{"compound": "Al7BN8", "space_group": "Cm", "system": "potassium replacing boron (K_B), an ordered alloy, with the pure elements as reservoirs", "method": "r2SCAN with HSE06 band edges", "remark": "not converged with the cell's size; not checked against measurements", "ΔHf (EF = E_VBM + Eg/2) [eV]": 3.31, "favoured charge state with the Fermi energy at the middle of the band gap [e]": -2}